DFT results

ScAlSi in P4/nmm by r2SCAN meta-GGA → ΔHf -0.52 eV/atom
LiNiCoO4 in P4_122 by r2SCAN+U → ΔHf -1.35 eV/atom